Simulation summary

When SrNbO<sub>2</sub>S (P4/mmm) is calculated with MACE-MPA-0 (machine-learned potential), the elastic stiffness c44 is 24.37 GPa, the isotropic Poisson ratio (VRH) is 0.311, the polycrystalline longitudinal sound velocity is 6.231 km s⁻¹, the isotropic aggregate V<sub>S</sub> is 3.266 km s⁻¹ and the Debye temperature (elastic) is 425.8 K.

We ran PET-MAD-S 1.6 (machine-learned potential) on Ga2AlP2Sb (I-4m2) and found that its elastic stiffness c44 is 53.92 GPa.

We ran rev-vdW-DF2 on LiPdGa2 (Fm-3m) (at 5 GPa) and found that its elastic stiffness c44 is 73.87 GPa and its isotropic Poisson ratio (VRH) is 0.367.

We ran PET-OMAD-S (machine-learned potential) on Ge (I4/mmm) and found that its elastic stiffness c44 is 28.57 GPa, its isotropic Poisson ratio (VRH) is 0.287, its hardness (Vickers, empirical estimate) is 4.301 GPa, its polycrystalline longitudinal sound velocity is 4.376 km s⁻¹, its isotropic aggregate V<sub>S</sub> is 2.392 km s⁻¹ and its Debye temperature (elastic) is 274.5 K. In the lab, Ge (Fd-3m) shows a Poisson's ratio of 0.28, a longitudinal speed of sound of 5400 m/s and a transverse speed of sound of 3.26 km/s. In the lab, Ge (diamond, Fd-3m) shows a Knoop hardness of 780 kgf/mm² (300 K) and a Debye temperature of 378 K (0 K).

When Sc<sub>2</sub>ZnO<sub>4</sub> (R3m) is calculated with rigid-ion Morse (force field), the elastic stiffness c44 is 70.52 GPa, the isotropic Poisson ratio (VRH) is 0.351, the polycrystalline longitudinal sound velocity is 7.577 km s⁻¹, the isotropic aggregate V<sub>S</sub> is 3.626 km s⁻¹ and the Debye temperature (elastic) is 524.6 K.

When YIn<sub>5</sub>N<sub>6</sub> (P-3m1) is calculated with PET-OMat-S+D3(BJ) (machine-learned potential), the elastic stiffness c44 is 82.13 GPa, the isotropic Poisson ratio (VRH) is 0.253, the polycrystalline longitudinal sound velocity is 5.925 km s⁻¹, the isotropic aggregate V<sub>S</sub> is 3.407 km s⁻¹ and the Debye temperature (elastic) is 478.8 K.

We ran rigid-ion Morse (force field) on ordered Mg<sub>0.2</sub>Zn<sub>0.8</sub>O (I-4) and found that its elastic stiffness c44 is 66.46 GPa.

We ran GGA-PBEsol on SnC (Fm-3m) and found that its elastic stiffness c44 is 119.3 GPa.

When rock-salt TiN (Fm-3m) is calculated with r²SCAN, the elastic stiffness c44 is 175.2 GPa, the isotropic Poisson ratio (VRH) is 0.226, the polycrystalline longitudinal sound velocity is 10.18 km s⁻¹, the isotropic aggregate V<sub>S</sub> is 6.058 km s⁻¹ and the Debye temperature (elastic) is 941.8 K. Experiment gives TiN (Fm-3m) a C44 of 163 GPa (cubic), a Poisson's ratio of 0.19 (cubic), a longitudinal speed of sound of 9.4 km/s (Brillouin scattering), a transverse speed of sound of 5.72 km/s (Brillouin scattering) and a Debye temperature of 636 K (B1, calorimetric, computed per mole of metal atoms, not per mole of all atoms, low-temperature specific heat).

When Ru (Fm-3m) is calculated with GGA-PBE, the elastic stiffness c44 is 248.1 GPa, the isotropic Poisson ratio (VRH) is 0.248, the polycrystalline longitudinal sound velocity is 6.783 km s⁻¹, the isotropic aggregate V<sub>S</sub> is 3.927 km s⁻¹ and the Debye temperature (elastic) is 542.0 K. Experimentally, Ru (A3, P63/mmc) has a Debye temperature of 580 K. Experimentally, Ru (hcp, P63/mmc) has a Poisson's ratio of 0.25 (298 K, annealed), a longitudinal speed of sound of 6530 m/s (293 K) and a transverse speed of sound of 3740 m/s.

When NaEuGa6 (P4/mmm) is calculated with MACE-MPA-0 (machine-learned potential), the elastic stiffness c44 is 26.22 GPa, the isotropic Poisson ratio (VRH) is 0.259, the polycrystalline longitudinal sound velocity is 3.362 km s⁻¹, the isotropic aggregate V<sub>S</sub> is 1.916 km s⁻¹ and the Debye temperature (elastic) is 231.5 K.

We ran PET-OMAD-S (machine-learned potential) on W<sub>2</sub>AuAl<sub>5</sub> (P4/mmm) and found that its elastic stiffness c44 is 81.05 GPa.

We ran GGA-PBE on LiPtIn<sub>2</sub> (Fm-3m) and found that its elastic stiffness c44 is 52.26 GPa, its isotropic Poisson ratio (VRH) is 0.341, its polycrystalline longitudinal sound velocity is 3.536 km s⁻¹, its isotropic aggregate V<sub>S</sub> is 1.737 km s⁻¹ and its Debye temperature (elastic) is 221.4 K.

When ordered GaP<sub>0.5</sub>Sb<sub>0.5</sub> (P-4m2) is calculated with GGA-PBEsol, the elastic stiffness c44 is 46.29 GPa, the isotropic Poisson ratio (VRH) is 0.251, the hardness (Vickers, empirical estimate) is 5.872 GPa, the polycrystalline longitudinal sound velocity is 4.815 km s⁻¹, the isotropic aggregate V<sub>S</sub> is 2.777 km s⁻¹ and the Debye temperature (elastic) is 318.0 K.

When CaMgGe (F-43m) is calculated with r²SCAN, the elastic stiffness c44 is 24.56 GPa, the isotropic Poisson ratio (VRH) is 0.219, the polycrystalline longitudinal sound velocity is 5.405 km s⁻¹, the isotropic aggregate V<sub>S</sub> is 3.243 km s⁻¹ and the Debye temperature (elastic) is 361.7 K.

We ran MACE-MPA-0 (machine-learned potential) on Mg<sub>3</sub>CdZn<sub>2</sub>O<sub>6</sub> (P3m1) and found that its elastic stiffness c44 is 32.51 GPa.

We ran PET-OMat-S (machine-learned potential) on Ga<sub>2</sub>AlAs<sub>2</sub>Sb (P3m1) and found that its elastic stiffness c44 is 29.74 GPa, its isotropic Poisson ratio (VRH) is 0.245, its hardness (Vickers, empirical estimate) is 5.084 GPa, its polycrystalline longitudinal sound velocity is 4.601 km s⁻¹, its isotropic aggregate V<sub>S</sub> is 2.674 km s⁻¹ and its Debye temperature (elastic) is 299.1 K.

When TiWMoC2 (R3m) is calculated with PET-OMat-S (machine-learned potential), the elastic stiffness c44 is 111.8 GPa, the isotropic Poisson ratio (VRH) is 0.284, the polycrystalline longitudinal sound velocity is 6.274 km s⁻¹, the isotropic aggregate V<sub>S</sub> is 3.448 km s⁻¹ and the Debye temperature (elastic) is 502.2 K.

We ran PET-OMat-S (machine-learned potential) on CuAl (P4/mmm) (remark: doubtful: it relaxed to a cell whose proportions differ from the given one's by over 8%) and found that its elastic stiffness c44 is 37.80 GPa, its isotropic Poisson ratio (VRH) is 0.346, its polycrystalline longitudinal sound velocity is 5.372 km s⁻¹, its isotropic aggregate V<sub>S</sub> is 2.610 km s⁻¹ and its Debye temperature (elastic) is 368.1 K.

We ran PET-OMat-S (machine-learned potential) on IrCu2Al (R3m) and found that its elastic stiffness c44 is 33.33 GPa, its isotropic Poisson ratio (VRH) is 0.407, its polycrystalline longitudinal sound velocity is 4.510 km s⁻¹, its isotropic aggregate V<sub>S</sub> is 1.789 km s⁻¹ and its Debye temperature (elastic) is 256.2 K.

We ran MACE-MPA-0 (machine-learned potential) on ZnSiBi<sub>2</sub> (P4/mmm) and found that its elastic stiffness c44 is 6.07 GPa, its isotropic Poisson ratio (VRH) is 0.438, its polycrystalline longitudinal sound velocity is 2.598 km s⁻¹, its isotropic aggregate V<sub>S</sub> is 0.866 km s⁻¹ and its Debye temperature (elastic) is 101.3 K.

We ran GFN1-xTB (tight binding) on B5NP4 (R3m) and found that its elastic stiffness c44 is 129.1 GPa, its isotropic Poisson ratio (VRH) is 0.216, its hardness (Vickers, empirical estimate) is 19.52 GPa, its polycrystalline longitudinal sound velocity is 10.99 km s⁻¹, its isotropic aggregate V<sub>S</sub> is 6.614 km s⁻¹ and its Debye temperature (elastic) is 985.7 K.

When L12 MnPt3 (Pm-3m) is calculated with AM05, the elastic stiffness c44 is 140.6 GPa, the largest single-site spin moment (m<sub>max</sub>) is 3.661 Bohr magnetons, the isotropic Poisson ratio (VRH) is 0.310, the polycrystalline longitudinal sound velocity is 4.678 km s⁻¹, the isotropic aggregate V<sub>S</sub> is 2.456 km s⁻¹ and the Debye temperature (elastic) is 336.1 K. When it is measured, the ordered moment is 3.6 μB (Cu3Au type, for Mn, 77 K, neutron diffraction and magnetization).

When CsSnI<sub>2</sub>Br perovskite (P4/mmm) is calculated with MACE-MPA-0 (machine-learned potential), the elastic stiffness c44 is 5.05 GPa, the isotropic Poisson ratio (VRH) is 0.302, the polycrystalline longitudinal sound velocity is 2.645 km s⁻¹, the isotropic aggregate V<sub>S</sub> is 1.409 km s⁻¹ and the Debye temperature (elastic) is 130.1 K.